{"compound": "hexagonal SnZnS2", "space_group": "P63mc", "system": "two-dimensional crystal, thickness 1 layer", "method": "rVV10", "remark": "doubtful", "E_vac − E_CBM [eV]": 3.30}
{"compound": "orthorhombic Cu3Ag2Cd", "space_group": "Cmmm", "method": "rMS-RPBEl", "computed E_gap [eV]": 0.00}